1. PdCuK$_2$F$_6$ (I4/mmm, No. 139): r²SCAN shifted to the HSE06 gap E$_{onset}$ (direct absorption, α = 1/μm) 3.54 eV, calculated absorption onset relative to the band gap 0.27 eV, E$_{onset}$ (direct absorption, α = 10/μm) 3.61 eV, coefficient of direct absorption for 589 nm light 0.00 per μm, ideal solar cell efficiency for a 0.5 μm thick absorber with direct absorption only 1.0 %
2. TbBiCl6 (C2): r²SCAN+rVV10 shifted to the HSE06 gap (remark: 4f levels left out) E$_{onset}$ (direct absorption, α = 1/μm) 5.10 eV, calculated absorption onset relative to the band gap 0.03 eV, E$_{onset}$ (direct absorption, α = 10/μm) 5.14 eV, coefficient of direct absorption for 589 nm light 0.00 per μm, ideal solar cell efficiency for a 0.5 μm thick absorber with direct absorption only 0.0 %
3. CdAgBr$_3$ (P2$_1$/m, No. 11): r²SCAN+rVV10 shifted to the HSE06 gap E$_{onset}$ (direct absorption, α = 1/μm) 3.41 eV, calculated absorption onset relative to the band gap 0.72 eV, E$_{onset}$ (direct absorption, α = 10/μm) 4.14 eV, coefficient of direct absorption for 589 nm light 0.00 per μm, ideal solar cell efficiency for a 0.5 μm thick absorber with direct absorption only 2.7 %
4. Ag2TeCl6 (R-3): r²SCAN+rVV10 shifted to the HSE06 gap E$_{onset}$ (direct absorption, α = 1/μm) 3.56 eV, calculated absorption onset relative to the band gap 0.11 eV, E$_{onset}$ (direct absorption, α = 10/μm) 3.60 eV, coefficient of direct absorption for 589 nm light 0.00 per μm, ideal solar cell efficiency for a 0.5 μm thick absorber with direct absorption only 1.0 %
5. Ba2AcNpO6 (P21/c): r²SCAN shifted to the HSE06 gap E$_{onset}$ (direct absorption, α = 1/μm) 4.17 eV, calculated absorption onset relative to the band gap 0.97 eV, E$_{onset}$ (direct absorption, α = 10/μm) 5.64 eV, coefficient of direct absorption for 589 nm light 0.00 per μm, ideal solar cell efficiency for a 0.5 μm thick absorber with direct absorption only 0.3 %
6. Nb$_3$K$_3$Si$_2$O$_{13}$ (P-62c, No. 190): r²SCAN shifted to the HSE06 gap E$_{onset}$ (direct absorption, α = 1/μm) 3.93 eV, calculated absorption onset relative to the band gap 0.22 eV, E$_{onset}$ (direct absorption, α = 10/μm) 4.65 eV, coefficient of direct absorption for 589 nm light 0.00 per μm, ideal solar cell efficiency for a 0.5 μm thick absorber with direct absorption only 0.2 %
7. ScBaNaBr$_6$ (P-31c, No. 163): r²SCAN+rVV10 shifted to the HSE06 gap E$_{onset}$ (direct absorption, α = 1/μm) 4.74 eV, calculated absorption onset relative to the band gap 0.04 eV, E$_{onset}$ (direct absorption, α = 10/μm) 4.78 eV, coefficient of direct absorption for 589 nm light 0.00 per μm, ideal solar cell efficiency for a 0.5 μm thick absorber with direct absorption only 0.0 %
8. BiNbO4 (I41/a): r²SCAN shifted to the HSE06 gap+SOC E$_{onset}$ (direct absorption, α = 1/μm) 3.94 eV, calculated absorption onset relative to the band gap 0.20 eV, E$_{onset}$ (direct absorption, α = 10/μm) 3.94 eV, coefficient of direct absorption for 589 nm light 0.00 per μm, ideal solar cell efficiency for a 0.5 μm thick absorber with direct absorption only 0.0 %